Computed values

crystal, system, theory, remark, result
an extra Mo atom in amorphous HfAl2O5, mean over cells' lowest sites, r²SCAN, not checked against measurements; a learned potential made the glass, (5+/3+) level relative to the valence band maximum 1.66 eV; (3+/2+) level relative to the valence band maximum 2.70 eV; (2+/0) level relative to the valence band maximum 3.37 eV
interfacial Ti at coincident Cu(001)/TiN(001), "1 solute per 0.83 nm², 13:9 surface unit cell match, twist angle 33.7°, TiN strain 1.5% and 1.5%", r²SCAN, "not checked against measurements; an idealized interface, with no sites tried inside the TiN", free-surface segregation energy of a solute from a substitutional site in bulk Cu to the TiN fracture surface (negative if bound) 2.06 eV